Calculated properties

crystal; symmetry; system; method; remark; result
Rb2Po3; Cc; substitutional Ba on the Rb site (BaRb) (site 2 of 2), site fraction 1/12; DFT-HSE06; doubtful: it includes the strain energy of another functional's geometry; ΔE_sub -1.56 eV
Sr2UCu2S5 (010); C2/m; d_slab = 7.8 Å; DFT-HSE06; -; computed energy gap 0.77 eV
HfSnGe2O8 (010); Cmmm; d_slab = 9.9 Å; vdW-DF3-opt2; -; IP 7.26 eV
double perovskite Sr2AlTaO6; Fm-3m; substitutional Hg on the Al site (HgAl), site fraction 1/4; BEEF-vdW; doubtful; "cell spin magnetic moment 0.999 μ_B; maximum local spin moment 0.239 μ_B"
Au3Ag2Bi3; P6_3/mcm; substitutional In on the Ag site (InAg), site fraction 1/8; DFT-PBEsol; -; DOS within ~0.4 eV of EF 0.370 states/eV per atom
Al6C3N2; R-3m; Pb substituting for Al (next to 3 C), 1 in 18; DFT-HSE06; doubtful: it includes the strain energy of another functional's geometry; ΔE_sub 5.51 eV
Cs2BrClF2; I4mm; neutral vacant F site (VF) (next to 1 Cl and 5 Cs), 30 atoms per supercell; RS-DDH; -; "computed E_LUMO − E_HOMO 4.088 eV; cell spin magnetic moment 1 μ_B; maximum local spin moment 0.508 μ_B"
Nb2Fe3Co; R-3m; substitutional Ni on the Fe site (NiFe), site fraction 1/12; DFT-r2SCAN; -; "DOS within ~0.4 eV of EF 1.006 states/eV per atom; spin polarisation near the Fermi level 8.93 %; maximum local spin moment 2.620 μ_B"